Computed values

formula, space group, functional, remark, ΔH_mix relative to TiMoN (P4/nmm) and TiNbN (P4/nmm) [meV atom⁻¹]
Ti4Nb3MoN4, I4mm, r²SCAN, doubtful: the cell and its end members may not have kept one structure, 66.78